compound  system  method  remark  result
B1-TaN(111)/fcc-Cu(111) interface with N-terminated TaN  bottom-up sequence, lattice matching 9:13 (surface cells), largest strain 1.2%, in-plane rotation of close-packed rows 14° per successive crystal  DFT (PBEsol)  the same calculation in r2SCAN missed its lab check; an idealized interface; a layer is distorted or partly rebuilt; this functional has a lower form; counted to the lower form of the bare face  Cu-on-TaN work of adhesion 1.19 J/m^2
the L12 Al3Sc(111) / 4 atomic planes of Mo2N (fcc metal with ordered N in half of its octahedral holes)(001) / L12 Al3Sc(111) junction  listed from the bottom up, matched at 3:5:3 surface cells, strained by up to 2.6%, close-packed rows parallel, the two leads twinned  RPBE  the same calculation in r2SCAN missed its lab check; an idealized interface  adhesive work between Mo2N and the Al3Sc above it 2.02 J/m^2